1. GeTeO₄ (Cmmm): PBE0@PBE calculated bandgap energy 2.0 eV